Computed values

| crystal | case | functional | remark | result |
|---|---|---|---|---|
| O-site Cl dopant in amorphous InGaZnO (In/Ga/Zn = 4/2/3) | O site originally coordinated by three In at 2.10, 2.11 and 2.18 Å, Fermi level at the CBM, relative to ½Cl₂ and ½O₂ | DD-PBE0 | a learned potential made the glass; not checked against measurements; one site in one model; may include the glass's own relaxation | E_f (q = -1) 2.30 eV |
| Al(CH2CHCH2)(CH3) adsorbed on Al-terminated NiAl(100) | - | rev-vdW-DF2 | this method missed its lab check; some starts fell apart, so it may be short-lived | E_form (ref. Al(s), CH₄(g), H₂(g)) 1.86 eV |
| SiH₃SiH₂SiH₂ on the Si-terminated (111) facet of TiSi₂ (C54 structure) after preadsorption of 3.7 N(CH₃)₂ per nm² | periodic surface cell of 1.36 square nanometres | optB88-vdW//rev-vdW-DF2 | the same calculation in rev-vdW-DF2 missed its lab check on clean surfaces; the layer rearranges into a higher form than its reference, and a lower one may exist; an adsorbed state may be short-lived | formation energy relative to SiH₄(g) and H₂(g) -0.05 eV; change in adsorption energy relative to the clean surface (positive = weaker binding) 0.55 eV |
| N interstitial near the SiO₂/Si₃N₄ interface | 1.1 Å into the amorphous SiO2 from interface 2, bonded to 1 N + 1 Si at charge +1, bonded to 3 Si at charge -3, Fermi level at the VBM of amorphous Si3N4, against N2 molecules | HISS | one site in one model; includes a wider rearrangement of the stack; the defect moves or rebonds away from this site; not converged with the cell's size; not checked against measurements | E_f (q = -2) 8.52 eV |
| O_i in a-InGaZnO₄ | at a site where it rests at charge 0 as a peroxide ion, with O bonded to Ga at 1.98 Å, Zn at 2.23 Å, In at 2.25 Å, and O bonded to Ga at 1.97 Å, Zn at 2.43 Å, Fermi level at the conduction band minimum, against ½O2 | r²SCAN | a learned potential made the glass; not checked against measurements, and a related check on crystals missed; a single hole may be bound too weakly; one site in one model | E_f (q = -1) -0.33 eV |
| NH2 adsorbed on Rh(100) | - | r²SCAN+rVV10//rev-vdW-DF2 | the same calculation in rev-vdW-DF2 missed its lab check | formation energy relative to NH₃(g) and H₂(g) -0.93 eV |
| Al(acac)I adsorbed on Al-terminated Ni2Al3(10-11) | acac: acetylacetonate | RPBE//rev-vdW-DF2 | the same calculation in rev-vdW-DF2 missed its lab check | ΔE_form, energy zero set by solid Al and CH₄, H₂O, HI and H₂ gases 2.84 eV |
| CH₃CH₂O adsorbed on PF₃-precovered Ru(0001) with 2.9 PF₃ per nm² | periodic surface cell of 1.02 square nanometres | RPBE//rev-vdW-DF2 | the same calculation in rev-vdW-DF2 missed its lab check on clean surfaces | formation energy w.r.t. CH₄(g) + H₂O(g) + H₂(g) 1.95 eV; change in adsorption energy relative to the clean surface (positive = weaker binding) 0.11 eV |
| oxygen interstitial close to the amorphous Al₂O₃/amorphous In₃GaZn₂O₈ interface | 5.6 Å into amorphous Al₂O₃ from interface 1, bonded to 1 Al + 1 O at charge 0 and to 3 Al at charge -2, EF at the VBM of amorphous In₃GaZn₂O₈, relative to O₂ molecules | r²SCAN | one site in one model; the defect moves or rebonds away from this site; its depth differs with its charge; not checked against measurements | E_f (q = -1) 1.94 eV |
| CHCHCCHC adsorbed on Si-terminated HfSi(210) (axes b < c < a) | - | optB88-vdW//rev-vdW-DF2 | the same calculation in rev-vdW-DF2 missed its lab check | formation energy relative to CH₄(g) and H₂(g) 5.48 eV |
| Zr(CH3O)(MeCp)2 adsorbed on Al-terminated D023-ZrAl3(110) | - | rev-vdW-DF2 | this method missed its lab check; some starts fell apart, so it may be short-lived | formation energy w.r.t. Zr(s) + CH₄(g) + H₂O(g) + H₂(g) 8.87 eV |
| N(CH3)2 adsorbed on Al-terminated Al3Ti(110) precovered with 8.6 C per nm² | 1.4 nm² cell | r²SCAN+rVV10//rev-vdW-DF2 | the same calculation in rev-vdW-DF2 missed its lab check on clean surfaces; the surface itself rearranges; the layer rearranges into a lower form than its reference; the layer has a lower arrangement that the search missed; may include a further rebuilding of the surface | formation energy w.r.t. CH₄(g) + NH₃(g) + H₂(g) -0.34 eV; change in adsorption energy relative to the clean surface (positive = weaker binding) -1.29 eV |